As2Se3 (P-3m1) | HSE06+D3(BJ) | calculated direct band gap: 0.919 eV [lab value: As2Se3 (phase not stated): smallest direct gap = 2.0 eV (single crystal, 300 K, optical absorption)]